| Crystal | Symmetry | System | Theory | Remark | Result |
|---|---|---|---|---|---|
| additional B atom in a-Ta2N | - | one periodic cell, bottleneck saddle of the easiest infinite path, local environment N (2.13 Å), Ta (2.15, 2.19, 2.26, 2.31, 2.63 Å), ZPE-uncorrected | r²SCAN | not checked against measurements; a site's energy may be too low, if the glass itself settled; a most stable site has a host atom moved to another place, and a lower one may have been missed; for H in metallic glasses such barriers are mostly above the measured ones; a learned potential made the glass | activation energy of diffusion 3.87 eV |
| P-substituted ZnO (P63mc, Zn-site dopant fraction 6.25%, dopant concentration 2.6×10²¹ cm⁻³) | - | neutral dopants repeated periodically, r2SCAN lattice constants of the undoped host, site symmetry m (Cs), SOC neglected | TASK on r2SCAN geometries | not checked against measurements | spectral weight kept by the unfolded band (at the Fermi surface) 70 %; share of the band on P (at the Fermi surface) 4.5 %; share of the band on the replaced atom before doping (at the Fermi surface) 2.7 % |
| SnS-type monolayer of SnGeSe2 (Ge and Se above, Sn and Se below) | - | structural relaxation initialized in a polar state | HSE06 on r2SCAN+rVV10 geometries | not checked against measurements | valence band maximum relative to the vacuum above (at 0.78 of the way from Γ to X) -5.180 eV; conduction band minimum relative to the vacuum above (at Y) -3.594 eV |
| BN | F-43m | C on B's site next to interstitial H, charge +1, spin 1/2, about C3v symmetry, nucleus: B with 4 N at 1.53 to 1.57 Å, 2.3 Å from the atom with the most spin, mean of 3 alike | HSE06 | - | quadrupole coupling eQVzz/h of ¹¹B 0.63 MHz; field-gradient asymmetry η 0.53; net spin on the atom (in its Voronoi cell) 0.019 electrons; net s spin on the atom (in its PAW sphere) 0.004 electrons; net p spin on the atom (in its PAW sphere) 0.010 electrons |
| reaction Co(Me-amd)2* + H* → Co(Me-amd)* + HMe-amd* on Co/Si-terminated CoSi(100) precovered with 10.2 H per nm² | - | 1.56 nm² cell, HMe-amd: N,N'-dimethylacetamidine, Me-amd: N,N'-dimethylacetamidinate | rev-vdW-DF2 | DFT didn't follow the whole path | Co-N distance in the transition state (breaking bond) 2.90 Å; N-H distance in the transition state (forming bond) 1.34 Å; magnitude of the transition state's imaginary frequency (rigid slab) 1074 cm-1; net Bader charge on the adsorbate in the transition state -0.60 e; zero-point correction to the forward barrier -0.07 eV |
| tetragonal rutile tin dioxide | - | substitutional zinc on the tin site, charge 0, spin 1, about C2v symmetry, nucleus: Sn with 6 O at 2.01 to 2.14 Å, 2.14 Å from the atom with the most spin, mean of 2 alike | HSE06 | a lower, rearranged state exists; the isotropic part lacks core polarization | principal ¹¹⁹Sn hyperfine value (smallest in size) 72.4 MHz; principal ¹¹⁹Sn hyperfine value (middle in size) 74.2 MHz; principal ¹¹⁹Sn hyperfine value (largest in size) 81.9 MHz |
| interstitial Ru in amorphous La2Hf2O7 | - | charge +3, Fermi level at the gap centre, ⟨lowest-energy site⟩ averaged over the simulation cells | DD-PBE0 on r2SCAN geometries | not checked against measurements; a learned potential made the glass; the glass settled further in some cells | solution energy (against a free Ru atom) -2.70 eV |
| reaction Hf(CH3O)(MeCp)2(NH2)* → Hf(CH3OH)(MeCp)2(NH)* on Hf/N-terminated HfN(100) | - | - | harmonic transition-state theory on optB88-vdW//rev-vdW-DF2 | the same calculation in rev-vdW-DF2 missed its lab check on barriers; the barrier may be far too high, as the path may not begin at the reactant's lowest pose | log10 of the forward rate constant in s⁻¹ (200 °C) -17.7; log10 of the forward rate constant in s⁻¹ (300 °C) -12.2; log10 of the forward rate constant in s⁻¹ (400 °C) -8.4 |
| hydroxylated monoclinic HfO2(001), with 7.6 bridging OH per nm², then modified (added HCl: 7.6 per nm²) | - | recoil ejection of HCl from the surface, kick along the outward normal to the group HCl as a whole, which has no covalent bonds to the surface and whose Cl is outermost, 1.06 nm² cell at 0 K | PBEsol on r2SCAN geometries | not checked against measurements | frozen-atom removal energy (to take neutral HCl far away with every atom frozen) 0.43 eV |
| gas-phase reaction Ta(CH3)3Cl2 + HBr → Ta(CH3)3BrCl + HCl | - | - | transition-state theory with Eckart tunneling on PBE0-D3(BJ)//ωB97X-D3(BJ) | the same calculation in ωB97M-V missed its lab check on rates | log10 of the rate constant in cm³ molecule⁻¹ s⁻¹ (100 °C, high-pressure limit) -20.1; log10 of the rate constant in cm³ molecule⁻¹ s⁻¹ (200 °C, high-pressure limit) -18.6; log10 of the rate constant in cm³ molecule⁻¹ s⁻¹ (300 °C, high-pressure limit) -17.7; log10 of the rate constant in cm³ molecule⁻¹ s⁻¹ (400 °C, high-pressure limit) -17.0 |
| amorphous oxide of In and Ga in the atomic ratio 1:1 | - | O atom (bonded to 3 In and 1 Ga; 3.41 Å from the defect) at interstitial H (charge +1; as a hydroxyl; nearest metals In at 2.6 Å, In at 2.6 Å, In at 3.0 Å, In at 3.4 Å and In at 3.4 Å) | r²SCAN | such values missed their lab check; a learned potential made the glass | quadrupole coupling C_Q of ¹⁷O 2.58 MHz; field-gradient asymmetry η 0.28 |
| CCCHC(CF2)O* → CCCHC(CF)O* + F* step on a θ-CuAl2(101) slab with mixed Al/Cu termination | - | - | rev-vdW-DF2 | not checked against measurements | reaction energy (each species adsorbed separately) -1.53 eV |
| bilayer of WSiGeN4 (N-Si-N-W-N-Ge-N from the bottom) on WSiGeN4 (N-Ge-N-W-N-Si-N from the bottom) sliding from AbBcBbA BaAcAaB to AbBcBbA CbBaBbC stacking | - | sites labeled bottom to top, uppercase for anions and lowercase for cations | optB86b-vdW | not checked against measurements; this method probably binds layers somewhat too strongly | interlayer binding energy (in AbBcBbA BaAcAaB stacking) 30.75 meV/Å²; sliding barrier (out of AbBcBbA BaAcAaB stacking) 49.45 meV per unit cell; sliding barrier per area (out of AbBcBbA BaAcAaB stacking) 6.528 meV/Å²; sliding barrier (out of AbBcBbA CbBaBbC stacking) 0.51 meV per unit cell |
| unmodified platinum (111) | - | ordered monolayer of the sulfonic acid C10H5F17O3S (R-SO3H → RSO3* + ½ H2, R = 1H,1H,2H,2H-perfluorodecyl), packing density 3.75 molecules/nm², 1 per supercell | r2SCAN+rVV10 on rev-vdW-DF2 geometries | not checked against measurements | work function of the uncoated surface 5.84 eV |
| Ge:Pb (Fd-3m, [Pb] = 3.4×10²⁰ cm⁻³, 0.781% of Ge sites) | - | neutral dopants in a periodic supercell, undoped r2SCAN lattice parameters, without SOC, CBM taken at L | r²SCAN | not checked against measurements | band velocity relative to the undoped band's (corrected for the array's band folding, conduction band, at the level that one electron per dopant would reach) 1; spectral weight kept by the unfolded band (conduction band, at the level that one electron per dopant would reach) 99 %; share of the band on Pb (conduction band, at the level that one electron per dopant would reach) 0.5 %; share of the band on the replaced atom before doping (conduction band, at the level that one electron per dopant would reach) 0.8 % |
| α-aluminum oxide | R-3c | pair made of substitutional carbon on the aluminum site and substitutional calcium on the aluminum site, charge-state-specific ground-state geometry | r²SCAN | not checked against measurements | transition level above valence band (0/-1) 4.36 eV; pressure coefficient of the transition level's height above the valence band (0/-1) 8 meV/GPa; pressure coefficient of the transition level's depth below the conduction band (0/-1) 42 meV/GPa |
| elementary step Al(C2H5)3* + RuCl4* → Al(C2H5)3Cl* + RuCl3* on Al/Ru-terminated RuAl(110) | - | - | RPBE//rev-vdW-DF2 | close to its periodic image, so may depend on the cell's size; the path's real top is probably higher; only an estimate, as no saddle converged; further bonds break past the saddle | activation barrier from the separately adsorbed reactants 2.30 eV |
| 4H-silicon carbide | - | substitutional calcium on the silicon site, 4H polytype, charge -1, spin 1/2, on the quasi-cubic site of Si, about Cs symmetry, nucleus: C with 3 Si at 1.84 to 1.86 Å and 1 Ca at 2.23 Å, with the most spin | r2SCAN on HSE06 geometries | in a test radical the isotropic part was over 25% off the all-electron value | isotropic ¹³C hyperfine coupling a 106 MHz; axial ¹³C hyperfine coupling b (A∥ = a + 2b) 57.6 MHz |
| adsorbed I atom on the Al-terminated Al3Ta(110) surface precovered with 8.6 C atoms/nm² | - | slab area 1.4 × 10⁻¹⁴ cm² per cell | rev-vdW-DF2 | the surface itself rearranges; the layer rearranges into a lower form than its reference; the layer has a lower arrangement that the search missed; may include a further rebuilding of the surface | shortest bond from adsorbate I to surface Al 2.70 Å |
| Si–O bond cleavage by HF in the low-k organosilicate cluster model Si(CH3)(OH)2-OSiH3 in aqueous solution | - | 2 additional explicit water molecules, 1 M etchant, associative mechanism | ωB97M-V/SMD//B3LYP-D4 | this method missed its lab check | Gibbs energy barrier at 25 °C (largest rise from the reactants or any minimum reached first) 69.6 kJ/mol; log10 of the Eyring rate per bond in s⁻¹ (25 °C, 1 mol/L of etchant) 0.6; log10 of the second-order Eyring rate constant per bond in L mol⁻¹ s⁻¹ (25 °C, dilute limit) 0.6 |
| MgZn7Se8 | F-43m | C on Zn's site, an ordered alloy, on the 24g site with 4 Se neighbours at a mean 2.46 Å | DD-RSH-CAM | - | zero phonon line (hole capture at charge 0) 1.88 eV; relaxation energy (hole capture at charge 0) 0.76 eV; mean phonon energy (hole capture at charge 0) 22 meV; lower bound on the Huang Rhys factor (hole capture at charge 0) 35.0; classical barrier to nonradiative capture (hole capture at charge 0) 0.42 eV; emission peak if radiative (hole capture at charge 0) 1.12 eV |
| gaseous CF2Cl | - | name: chlorodifluoromethyl radical | G0W0@ωB97X-D3(BJ)//ωB97X-D3(BJ) | not checked against measurements | binding energy of occupied level 13 (counted from the highest, with levels of like energy grouped) 22.9 eV; binding energy of occupied level 14 (counted from the highest, with levels of like energy grouped) 27.6 eV; binding energy of occupied level 15 (counted from the highest, with levels of like energy grouped) 38.9 eV; binding energy of occupied level 16 (counted from the highest, with levels of like energy grouped) 40.6 eV |
| reaction Rh(acac)(CO)2* + O* → Rh(acac)(CO)* + CO2* on Rh(100) | - | acac: acetylacetonate | harmonic transition-state theory on r2SCAN+rVV10//rev-vdW-DF2 | the same calculation in rev-vdW-DF2 missed its lab check on barriers | log10 of the forward rate constant in s⁻¹ (200 °C, per site at unit coverages) -7.0; log10 of the forward rate constant in s⁻¹ (300 °C, per site at unit coverages) -3.3; log10 of the forward rate constant in s⁻¹ (400 °C, per site at unit coverages) -0.8; log10 of the backward rate constant in s⁻¹ (300 °C, per site at unit coverages) 2.9 |
| unmodified iridium (111) | - | ordered monolayer of the carboxylic acid C11H5F17O2 (R-COOH → RCOO* + ½ H2, R = 1H,1H,2H,2H-perfluorodecyl), packing density 2.62 molecules/nm², 1 per supercell | r2SCAN+rVV10 on rev-vdW-DF2 geometries | not checked against measurements; a thicker slab probably binds a little more strongly | reaction energy per molecule (from the uncoated surface and the gas, negative if favourable) -1.68 eV |
| wurtzite aluminum nitride | P63mc | pair made of substitutional beryllium on the aluminum site and substitutional yttrium on the aluminum site, charge 0, spin 1/2, about C1 symmetry, nucleus: Al with 4 N at 1.84 to 1.94 Å, 1.94 Å from the atom with the most spin | PBEsol on HSE06 geometries | - | quadrupole coupling eQVzz/h of ²⁷Al 6.94 MHz; net spin on the atom (in its Voronoi cell) 0.002 electrons |
| the gas-phase ligand exchange MoO2I2 + BCl3 → MoO2ClI + BCl2I | - | - | transition-state theory with Eckart tunneling on PW6B95-D3(BJ)//ωB97X-D3(BJ) | not checked against measurements; a lower saddle may exist | log10 of the rate constant in cm³ molecule⁻¹ s⁻¹ (100 °C, high-pressure limit) -23.7; log10 of the rate constant in cm³ molecule⁻¹ s⁻¹ (200 °C, high-pressure limit) -21.8; log10 of the rate constant in cm³ molecule⁻¹ s⁻¹ (300 °C, high-pressure limit) -20.6; log10 of the rate constant in cm³ molecule⁻¹ s⁻¹ (400 °C, high-pressure limit) -19.7 |
| amorphous mixed oxide of indium, gallium and zinc in the atomic proportions 1:4:1 | - | O atom (bonded to 2 Ga and 1 Zn; 3.07 Å from the defect) at an O vacancy (charge +2; the missing O was bonded to 1 In, 2 Ga and 1 Zn; nearest metals In at 2.4 Å, Ga at 2.5 Å, Zn at 2.7 Å, Ga at 2.8 Å and Zn at 3.2 Å) | r²SCAN | such values missed their lab check; a learned potential made the glass; includes a lasting rearrangement of the glass | quadrupole coupling C_Q of ¹⁷O 4.70 MHz; field-gradient asymmetry η 0.37 |
| amorphous In2O3 | - | O atom (neighbours In at 2.07 Å (which has 5 O), In at 2.08 Å (5 O), In at 2.22 Å (6 O)), defect-free, quenched sample 7, 1 eV broadening, energy scale calibrated to ZnO's measured peak | LAK with a full core hole on r2SCAN geometries | such values missed their lab check; a learned potential made the glass | onset of the O K-edge absorption (where the cross-section reaches 0.25 Mb) 530.91 eV; centroid of the O K-edge absorption (over 528 to 548 eV) 538.00 eV; peak energy of the O K-edge absorption (1st of 2 peaks) 532.8 eV; peak energy of the O K-edge absorption (2nd of 2 peaks) 537.1 eV |
| trimolybdenum silicide | Pm-3n | interstitial gallium | PBEsol on r2SCAN geometries | not checked against measurements | solution energy (against bulk Ga) 6.12 eV |
| electrode reaction [Cu(C6H5N3)2(H2O)4]²⁺ + e⁻ = [Cu(C6H5N3)2(H2O)]⁺ + 3 H2O in aqueous solution | - | ligand, in any protonation state: benzotriazole | PBE0-D3(BJ)/SMD//B3LYP-D4 with no outer waters and a literature proton hydration energy | the same calculation in ωB97M-V/SMD missed its lab check; the method's mean absolute error on like measurements is 0.38 V | standard reduction potential vs SHE 0.76 V |
| rupture of the Hf-O bond in Hf(OH)3-OAl(OH)2(H2O), a doped or mixed HfO2 cluster model, by HCl (aq) | - | 3 extra explicit H2O, [preassociated etchant] = 1 M, direct route, no adduct | ωB97M-V/SMD//B3LYP-D4 | this method missed its lab check; the metal has fewer neighbors than in many solids, so may react far more easily than its film; the metal may hold too few waters; ωB97M-V's barriers on metals are below measured ones; forms with a further bridge, which can be much lower, were left out | gas-phase electronic part of the Gibbs energy barrier at 25 °C 21.1 kJ/mol; continuum solvation part of the Gibbs energy barrier at 25 °C 18.6 kJ/mol; zero-point part of the Gibbs energy barrier at 25 °C 4.2 kJ/mol; thermal enthalpy part of the Gibbs energy barrier at 25 °C -5.9 kJ/mol; entropic (-TΔS) part of the Gibbs energy barrier at 25 °C 13.7 kJ/mol |
| beta-gallium(III) oxide | - | pair made of substitutional iron on the gallium site and substitutional zinc on the gallium site, charge 0, spin 2, on the Ga site with 4 O at a mean 1.84 Å and the Ga site with 6 O at a mean 2.00 Å, about C1 symmetry, nucleus: Zn with 4 O at 1.90 to 2.03 Å, part of the defect, 3.37 Å from the atom with the most spin | DD-PBE0 on HSE06 geometries | the isotropic part lacks core polarization | isotropic ⁶⁷Zn hyperfine coupling a 1.60 MHz; axial ⁶⁷Zn hyperfine coupling b (A∥ = a + 2b) 0.24 MHz |